{"formula": "α-cristobalite SiO2(101) with 4.9 Q3 silanols (single Si-OH) per nm²", "case": "reaction O-SiMe3* + AlCl3 → O-AlCl2* + SiMe3Cl (inhibitor's displacement; following O-H* + SiMe3(NMe2) → O-SiMe3* + HNMe2; the grafted Si is bonded to one O of the surface), 1.63 nm² simulation cell", "xc": "r2SCAN+rVV10", "remark": "not checked against measurements; a higher saddle may lie on the way; other bonds change too", "Ea from the adsorbed state [eV]": 1.33, "transition-state energy relative to the separated reactants [eV]": -0.32, "reverse activation barrier measured from the adsorbed final state [eV]": 1.15, "Ea,overall incl. desorption (largest energy increase from any state to a later one) [eV]": 1.33}
{"formula": "hydrogen-terminated silicon (111) with one Si-H bond per top-layer atom", "case": "etch step (*Si)3Si• + CF3I(g) → (*Si)3SiI + CF3(g) (the dangling bond taking I from CF3I), lateral cell size: 1.15 nm²", "xc": "RPBE//r2SCAN+rVV10", "remark": "r2SCAN+rVV10 missed its lab check on barriers; a barrierless path may exist; semilocal DFT tends to lower or remove radicals' barriers", "Ea (from the adsorbed state) [eV]": 0.44, "transition-state energy relative to the separated reactants [eV]": 0.60, "E(TS) − E(adsorbed products) [eV]": 0.97, "effective activation energy Ea,eff (largest rise from any state to any subsequent state, desorption included) [eV]": 0.60}